We ran HSE06 on r²SCAN geometries on an O atom (bonded to 3 In and 1 Zn; 3.06 Å from the defect) at an O vacancy holding one H (charge -1; as H on metal; the missing O was bonded to 2 In and 2 Zn; nearest metals In at 2.2 Å, In at 2.3 Å, Zn at 2.4 Å, Ga at 2.9 Å and Zn at 3.0 Å) in amorphous indium gallium zinc oxide with an atomic ratio of In:Ga:Zn = 2:1:3 (remark: such values missed their lab check; a learned potential made the glass; it may ionize in a larger cell; metals trap two of the electrons, and in HSE06 such forms are almost never as stable as charge +1) and found that its quadrupole coupling C_Q of ¹⁷O is 2.46 MHz.